Computed values

## oxygen vacancy with incorporated chlorine near the interface between amorphous HfO2 and the amorphous InGaZnO4 beneath it, a-HfO2 side of interface 1, d = 0.0 Å
HSE06 hybrid DFT results
remark: one site in one model; includes a wider rearrangement of the stack; not checked against measurements
dissociation energy for release of a free Cl atom, defect charge q = +1 in both initial and final states: 5.04 eV

## Si dangling bond (backed by two Si and one Ge) with added Cl near the interface of SiO2 on Si0.5Ge0.5(001) strained to Si, 0.8 Å from interface 2 on the Si0.5Ge0.5 side
HISS results
remark: one site in one model; the site was built around H, so may be tight; a lower structure may be missing; not checked against measurements
dissociation energy for release of a free Cl atom, defect charge q = 0 in both initial and final states: 3.36 eV
energy released on binding a free Cl atom when EF lies at the top of the Si0.5Ge0.5 valence band: 3.36 eV
binding energy relative to an isolated Cl atom with the Fermi level at midgap of Si0.5Ge0.5 (positive = bound): 3.36 eV
E_bind(Cl) (isolated-atom reference, exothermic positive, EF = E_CBM of Si0.5Ge0.5): 3.09 eV